The nitrogen–carbon complex (Nᵢ–C_Si) in Si (charge -1, Cs symmetry, local vibrational mode: the 3rd highest of 5) was studied in DFT (r2SCAN), where its harmonic wavenumber shift Δν for ¹⁵N-for-¹⁴N substitution at the defect's nitrogen atom equals -2.4 1/cm and its Δω_harm (¹²C→¹³C at defect C) equals -4.7 1/cm.

Within DFT (r2SCAN), the boron–aluminum complex (BSi–AlSi) in 4H-SiC in P6₃mc (4H polytype, charge -1, Cs symmetry, local vibrational mode: the 2nd highest of 3, mostly of atoms other than the defect's B, in a phonon gap) (remark: its lab check passed, but had no case like this) is found to have a change in harmonic wavenumber when the defect's boron-11 atom is replaced by boron-10 of 2.6 1/cm.